{"compound": "Zr2Ti3Ir", "space_group": "R-3m", "method": "HSE06", "C33 [GPa]": 238.9, "C44 [GPa]": 51.73, "Poisson's ratio from the Hill-averaged bulk and shear moduli": 0.324, "polycrystalline longitudinal sound velocity [km s⁻¹]": 5.312, "transverse wave speed c_T in a polycrystalline solid [km s⁻¹]": 2.709, "Debye temperature derived from elastic moduli [K]": 343.5}
{"compound": "Cd2ScGe", "space_group": "P4/mmm", "method": "PBEsol", "C33 [GPa]": 106.6, "C44 [GPa]": 39.68, "polarization-averaged intraband plasma energy [eV]": 5.710, "basal-plane Drude plasma energy ħω_p [eV]": 5.922, "bare c-axis plasma frequency ω_p,c [eV]": 5.261, "ρ × λ (directional average) [10⁻¹⁶ Ω m²]": 12.88}
{"compound": "GaAl3AsBi3", "space_group": "P3m1", "method": "HSE06", "C33 [GPa]": 108.4, "C44 [GPa]": 23.04, "Poisson's ratio from the Hill-averaged bulk and shear moduli": 0.263, "polycrystalline longitudinal sound velocity [km s⁻¹]": 3.790, "transverse wave speed c_T in a polycrystalline solid [km s⁻¹]": 2.149, "Debye temperature derived from elastic moduli [K]": 229.7}
{"compound": "SrTa2Si2C", "space_group": "P4/mmm", "method": "HSE06", "C33 [GPa]": 223.3, "C44 [GPa]": 85.33, "Poisson's ratio from the Hill-averaged bulk and shear moduli": 0.278, "polycrystalline longitudinal sound velocity [km s⁻¹]": 5.551, "transverse wave speed c_T in a polycrystalline solid [km s⁻¹]": 3.078, "Debye temperature derived from elastic moduli [K]": 391.4}
{"compound": "NiCu2In4", "space_group": "R-3m", "method": "PBEsol", "C33 [GPa]": 110.2, "C44 [GPa]": 36.02, "Poisson's ratio from the Hill-averaged bulk and shear moduli": 0.367, "polycrystalline longitudinal sound velocity [km s⁻¹]": 3.769, "transverse wave speed c_T in a polycrystalline solid [km s⁻¹]": 1.729, "Debye temperature derived from elastic moduli [K]": 217.8}
{"compound": "LuAgOSe", "space_group": "P4/nmm", "method": "PBEsol", "C33 [GPa]": 117.9, "C44 [GPa]": 26.68, "Poisson's ratio from the Hill-averaged bulk and shear moduli": 0.312, "polycrystalline longitudinal sound velocity [km s⁻¹]": 3.938, "transverse wave speed c_T in a polycrystalline solid [km s⁻¹]": 2.059, "Debye temperature derived from elastic moduli [K]": 265.9}
{"compound": "CrRh2", "space_group": "P63/mmc", "method": "HSE06", "C33 [GPa]": 521.0, "C44 [GPa]": 107.2, "Poisson's ratio from the Hill-averaged bulk and shear moduli": 0.262, "polycrystalline longitudinal sound velocity [km s⁻¹]": 6.628, "transverse wave speed c_T in a polycrystalline solid [km s⁻¹]": 3.763, "Debye temperature derived from elastic moduli [K]": 532.7}
{"compound": "MgAl2GeN4", "space_group": "I-42m", "method": "PBEsol", "C33 [GPa]": 234.3, "C44 [GPa]": 155.8, "Poisson's ratio from the Hill-averaged bulk and shear moduli": 0.267, "polycrystalline longitudinal sound velocity [km s⁻¹]": 8.980, "transverse wave speed c_T in a polycrystalline solid [km s⁻¹]": 5.065, "Debye temperature derived from elastic moduli [K]": 752.2}
{"compound": "IrZnGa", "space_group": "P-62m", "method": "PBEsol", "C33 [GPa]": 236.5, "C44 [GPa]": 50.81, "Poisson's ratio from the Hill-averaged bulk and shear moduli": 0.364, "polycrystalline longitudinal sound velocity [km s⁻¹]": 4.404, "transverse wave speed c_T in a polycrystalline solid [km s⁻¹]": 2.035, "Debye temperature derived from elastic moduli [K]": 280.7}
{"compound": "Y2O2BrI", "space_group": "P4mm", "method": "LDA", "C33 [GPa]": 29.71, "C44 [GPa]": 16.21, "Poisson's ratio from the Hill-averaged bulk and shear moduli": 0.217}
{"compound": "Bi2AsN", "space_group": "P4/mmm", "method": "HISS", "C33 [GPa]": 221.8, "C44 [GPa]": 35.80, "Poisson's ratio from the Hill-averaged bulk and shear moduli": 0.260, "polycrystalline longitudinal sound velocity [km s⁻¹]": 4.154, "transverse wave speed c_T in a polycrystalline solid [km s⁻¹]": 2.365, "Debye temperature derived from elastic moduli [K]": 281.3}
{"compound": "Ti2CuAl9", "space_group": "P-3m1", "method": "HSE06", "C33 [GPa]": 194.8, "C44 [GPa]": 55.55, "Poisson's ratio from the Hill-averaged bulk and shear moduli": 0.240, "polycrystalline longitudinal sound velocity [km s⁻¹]": 7.429, "transverse wave speed c_T in a polycrystalline solid [km s⁻¹]": 4.348, "Debye temperature derived from elastic moduli [K]": 575.9}
{"compound": "PtRhCuAl", "space_group": "P42/mmc", "method": "PBEsol", "C33 [GPa]": 289.4, "C44 [GPa]": 125.7, "Poisson's ratio from the Hill-averaged bulk and shear moduli": 0.338, "polycrystalline longitudinal sound velocity [km s⁻¹]": 5.154, "transverse wave speed c_T in a polycrystalline solid [km s⁻¹]": 2.551, "Debye temperature derived from elastic moduli [K]": 361.0}
{"compound": "Zr2WV3", "space_group": "R-3m", "method": "PBEsol", "C33 [GPa]": 242.5, "C44 [GPa]": 38.20, "polarization-averaged intraband plasma energy [eV]": 3.968, "basal-plane Drude plasma energy ħω_p [eV]": 3.775, "bare c-axis plasma frequency ω_p,c [eV]": 4.329, "ρ × λ (directional average) [10⁻¹⁶ Ω m²]": 8.666}
{"compound": "CaAl2Se4", "space_group": "I-4", "method": "PBEsol", "C33 [GPa]": 26.00, "C44 [GPa]": 16.72, "Poisson's ratio from the Hill-averaged bulk and shear moduli": 0.272, "polycrystalline longitudinal sound velocity [km s⁻¹]": 3.589, "transverse wave speed c_T in a polycrystalline solid [km s⁻¹]": 2.010, "Debye temperature derived from elastic moduli [K]": 227.0}
{"compound": "Ta3Nb2Rh", "space_group": "P4/mmm", "method": "PBEsol", "C33 [GPa]": 316.3, "C44 [GPa]": 62.75, "polarization-averaged intraband plasma energy [eV]": 5.796, "basal-plane Drude plasma energy ħω_p [eV]": 6.307, "bare c-axis plasma frequency ω_p,c [eV]": 4.609, "ρ × λ (directional average) [10⁻¹⁶ Ω m²]": 8.673}
{"compound": "Ag2AlBSe4", "space_group": "I-4", "method": "r2SCAN", "C33 [GPa]": 80.47, "C44 [GPa]": 15.59, "Poisson's ratio from the Hill-averaged bulk and shear moduli": 0.381, "polycrystalline longitudinal sound velocity [km s⁻¹]": 4.136, "transverse wave speed c_T in a polycrystalline solid [km s⁻¹]": 1.814, "Debye temperature derived from elastic moduli [K]": 218.3}
{"compound": "ZrSn2O6", "space_group": "P-31m", "method": "LDA", "C33 [GPa]": 237.2, "C44 [GPa]": 136.0, "Poisson's ratio from the Hill-averaged bulk and shear moduli": 0.290, "polycrystalline longitudinal sound velocity [km s⁻¹]": 7.171, "transverse wave speed c_T in a polycrystalline solid [km s⁻¹]": 3.898, "Debye temperature derived from elastic moduli [K]": 568.9}
{"compound": "K4ZnSb2", "space_group": "R-3m", "method": "PBEsol", "C33 [GPa]": 34.59, "C44 [GPa]": 2.64, "Poisson's ratio from the Hill-averaged bulk and shear moduli": 0.313, "polycrystalline longitudinal sound velocity [km s⁻¹]": 2.833, "transverse wave speed c_T in a polycrystalline solid [km s⁻¹]": 1.478, "Debye temperature derived from elastic moduli [K]": 142.1}
{"compound": "MgCd2Te3", "space_group": "P-3m1", "method": "PBEsol", "C33 [GPa]": 77.99, "C44 [GPa]": 27.05, "Poisson's ratio from the Hill-averaged bulk and shear moduli": 0.314, "polycrystalline longitudinal sound velocity [km s⁻¹]": 3.593, "transverse wave speed c_T in a polycrystalline solid [km s⁻¹]": 1.871, "Debye temperature derived from elastic moduli [K]": 208.4}
{"compound": "CsHgInF6", "space_group": "P312", "method": "PBEsol", "C33 [GPa]": 23.81, "C44 [GPa]": 9.31, "Poisson's ratio from the Hill-averaged bulk and shear moduli": 0.359, "polycrystalline longitudinal sound velocity [km s⁻¹]": 2.726, "transverse wave speed c_T in a polycrystalline solid [km s⁻¹]": 1.278, "Debye temperature derived from elastic moduli [K]": 154.5}
{"compound": "Mg6CuZn", "space_group": "I4/mmm", "method": "PBEsol", "C33 [GPa]": 48.42, "C44 [GPa]": 34.08, "Poisson's ratio from the Hill-averaged bulk and shear moduli": 0.324, "polycrystalline longitudinal sound velocity [km s⁻¹]": 4.891, "transverse wave speed c_T in a polycrystalline solid [km s⁻¹]": 2.497, "Debye temperature derived from elastic moduli [K]": 310.5}
{"compound": "ZrSn2Se6", "space_group": "R-3", "method": "r2SCAN+D3(BJ)", "C33 [GPa]": 28.39, "C44 [GPa]": 7.95, "Poisson's ratio from the Hill-averaged bulk and shear moduli": 0.265}
{"compound": "CdMoN2", "space_group": "P63mc", "method": "PBEsol", "C33 [GPa]": 407.9, "C44 [GPa]": 46.31, "Poisson's ratio from the Hill-averaged bulk and shear moduli": 0.304, "polycrystalline longitudinal sound velocity [km s⁻¹]": 6.215, "transverse wave speed c_T in a polycrystalline solid [km s⁻¹]": 3.298, "Debye temperature derived from elastic moduli [K]": 482.8}